First-principles data

compound, system, theory, remark, binding energy (positive if bound) relative to interstitial H 0.3 Å into the monolayer WSe2 (Fermi level at mid-gap of monolayer WSe2) [eV], binding energy (positive if bound) relative to interstitial H 0.3 Å into the monolayer WSe2 (Fermi level at the CBM of monolayer WSe2) [eV]
Se vacancy with added H near the interface of amorphous HfO2 on monolayer WSe2, "1.6 Å from interface 1, on the WSe2 monolayer side", r2SCAN+rVV10, one site in one model; not checked against measurements, -0.08, 0.54